Formula	Symmetry	System	Theory	Remark	Result
BaCd2	#191	-	GGA-PBEsol	-	volume 31 Å³/atom
GeClF3	#36	at a pressure of 3 GPa	HSE06+D3	doubtful	hole mass (harmonic mean over directions) 3.483 m_e
Ti2SnPtTe8	#10	-	rev-vdW-DF2	-	density of states within about 0.4 eV of the Fermi level 0.612 states/eV per atom
TiFe4Zn	#216	(110) biaxial strain, ε∥ = +1.6%, ε⊥ = 0	PBEsol+DMFT	-	theoretical band gap 0.0 eV
Hf3As4	C2/m	-	GGA-PBEsol	-	volume 21 Å³/atom
ZnGa2SnN4	Pm	-	r²SCAN	-	hole mass (harmonic mean over directions) 0.339 m_e
Fe3CoPt4	#123	-	PBEsol+DMFT	-	theoretical band gap 0.0 eV
ordered Sc0.6Ga0.4N	#119	-	optPBE-vdW	-	hole mass (harmonic mean over directions) 1.075 m_e